DFT results

Cl1 Ga1 Te1 [Pnnm, no. 58], Ga-site vacancy (V_Ga), in the growth environment that most promotes this defect by r²SCAN+rVV10 with HSE06 band edges (remark: further charges may be stable) => defect formation energy at mid-gap 1.88 eV
K2 O3 Te1 [P-3, no. 147], N on the O site (N_O), in the growth environment that most promotes this defect by r²SCAN with HSE06 band edges => defect formation energy at mid-gap 3.88 eV
Cu2 Mg1 Sn1 Te4 [I-4, no. 82], F on the Te site (F_Te), in the growth environment that most promotes this defect by r²SCAN+rVV10 with HSE06 band edges (remark: further charges may be stable) => defect formation energy at mid-gap 2.31 eV
Zr(PO4)F [C2/c], F vacancy, in the growth that favours it most by r²SCAN with HSE06 band edges (remark: further charges may be stable) => defect formation energy at mid-gap 1.62 eV
La1 O9 Sb3 [Cmcm, no. 63], La-on-Sb antisite (La_Sb), 4a site (0, 0, 0), most favorable growth conditions for the defect by r²SCAN with HSE06 band edges (remark: further charges may be stable) => defect formation energy at mid-gap 4.06 eV
Ba5SrO6 [C2/m], N on O's site, site 4i at 0.26 0 0.75, in the growth that favours it most by r²SCAN with HSE06 band edges => defect formation energy at mid-gap 1.22 eV
hexagonal-diamond Ge [P63/mmc], C on Ge's site, in the growth that favours it most by r²SCAN with HSE06 band edges => defect formation energy at mid-gap 2.46 eV
C6H5K2NaO7 [P-1, no. 2], C-site vacancy (V_C), 2i site at (0.33, 0.95, 0.78), in equilibrium with the host's decomposition products by r²SCAN+rVV10 with HSE06 band edges (remark: further charges may be stable) => defect formation energy at mid-gap 0.85 eV
Ga4 Sb2 Se1 Sn1 [I-42m, no. 121], N on the Se site (N_Se), in the growth environment that most promotes this defect by r²SCAN+rVV10 with HSE06 band edges => defect formation energy at mid-gap 1.72 eV
BaSbO2Cl [Cmcm], Eu on Sb's site, in the growth that favours it most by r²SCAN with HSE06 band edges (remark: further charges may be stable) => defect formation energy at mid-gap 1.07 eV
monoclinic Ga2O3, Se on the O site (Se_O), most favourable growth environment for this defect, position 4i, (x, y, z) = (0.16, 0, 0.61) by r²SCAN with HSE06 band edges (remark: further charges may be stable) => defect formation energy at mid-gap 2.21 eV
AgBiSCl2 [Cmcm], interstitial H, in the growth that favours it most by r²SCAN with HSE06 band edges => defect formation energy at mid-gap 1.17 eV
Be1 N4 Si2 Zn1 [I-4, no. 82], P on the Si site (P_Si), 2b site (0, 0, 0.5), under growth conditions most favorable to the defect by r²SCAN with HSE06 band edges => defect formation energy at mid-gap -0.03 eV
ordered Hg0.5Cd0.5Te0.5Se0.5 [R3m, no. 160], Hg-on-Cd antisite (Hg_Cd), in the growth environment that most promotes this defect by r²SCAN+rVV10 with HSE06 band edges => defect formation energy at mid-gap -0.04 eV
stannite Cu2CdSiTe4, H interstitial defect (H_i), in the growth environment that most promotes this defect by r²SCAN+rVV10 with HSE06 band edges => defect formation energy at mid-gap 1.54 eV
huntite-type HoAl3(BO3)4, H interstitial defect (H_i), in the growth environment that most promotes this defect by r²SCAN with HSE06 band edges (remark: further charges may be stable) => defect formation energy at mid-gap 1.90 eV
rock-salt PbTe [Fm-3m], interstitial Te, in the growth that favours it most by r²SCAN+rVV10 with HSE06 band edges (remark: further charges may be stable) => defect formation energy at mid-gap 2.13 eV
Ag2 Ge1 Hg1 S2 Te2 [C2, no. 5], F on the Te site (F_Te), in the growth environment that most promotes this defect by r²SCAN+rVV10 with HSE06 band edges => defect formation energy at mid-gap 0.74 eV
As2 Cd1 [I4_122, no. 98], O on the As site (O_As), in the growth environment that most promotes this defect by r²SCAN+rVV10 with HSE06 band edges (remark: further charges may be stable) => defect formation energy at mid-gap 1.53 eV
Al1 O4 W1 [C2/m, no. 12], N on the O site (N_O), most favourable growth environment for this defect, position 4i, (x, y, z) = (0.39, 0, 0.22) by r²SCAN with HSE06 band edges => defect formation energy at mid-gap 1.08 eV
YPSe3S [P-1], interstitial Y, in the growth that favours it most by r²SCAN+rVV10 with HSE06 band edges (remark: further charges may be stable) => defect formation energy at mid-gap 2.44 eV
Li1 Nb3 O8 [Cmcm, no. 63], O-site vacancy (V_O), 4c site (0, 0.92, 0.25), most favorable growth conditions for this defect by r²SCAN with HSE06 band edges (remark: further charges may be stable) => defect formation energy at mid-gap -0.53 eV
brookite TiO2 [Pbca], interstitial Ti, in the growth that favours it most by r²SCAN with HSE06 band edges (remark: further charges may be stable) => defect formation energy at mid-gap -4.52 eV
ordered CdTe0.25Se0.75 [R3m, no. 160], H interstitial defect (H_i), in the growth environment that most promotes this defect by r²SCAN+rVV10 with HSE06 band edges => defect formation energy at mid-gap 1.70 eV